Calculated properties

Compound, Case, Method, Remark, Threshold energy for recoil ejection of Zr in the form of ZrF2O [eV]
"m-ZrO2(-111) surface, modified from bare by replacing O with 2 F (3.0 nm⁻²)", "recoil ejection of Zr from the surface, Zr launched straight out along the surface normal, 4×Zr-O + 3×Zr-F bonds, 1.76 Å under the highest atom, A = 1.33 nm², T = 0 K", r2SCAN molecular dynamics, "not checked against measurements; may be off, as the trajectory didn't conserve energy well; the free atom's calculated spin isn't the real one's; it passes close to another atom; a weaker kick sends it skimming sideways, and might free it in the end", 19.6